gamma-lithium aluminate by MS0 → calculated electronic band gap 5.51 eV
Ti₃Mo₂Zn (space group P4/mmm) by r2SCAN → calculated electronic band gap 0.00 eV
Pb₄Ge₂SeTe₅ (space group P3m1) by TASK → calculated electronic band gap 1.08 eV
Ir₂CuGa (space group Fm3̄m) by HSE06 → calculated electronic band gap 0.00 eV
SrCuP (space group P6₃/mmc), at the lattice parameters of BaCuP by rSCAN → calculated electronic band gap 0.00 eV
BaSI (space group Immm) by PBEsol → calculated electronic band gap 2.17 eV
AlInGa2S4Se2 (space group P1), +1.6% uniaxial strain along [010] by HSE06 → calculated electronic band gap 1.65 eV
silicon carbide (SiC) (space group P4₂/mnm) by evGW0@r²SCAN → calculated electronic band gap 3.10 eV; vs observed: SiC (phase not stated): band gap 2.86 eV (indirect)